Computed values

At the r2SCAN's bands fitted to HSE06's (without spin-orbit coupling) level, monoclinic Zn$_5$MgO$_6$ (space group Cm) (temperature: 300, bands: hse06, carriers: electrons, doping: 19) shows a HSE06 energy gap E$_g$ of the underlying band structure of 2.81 eV.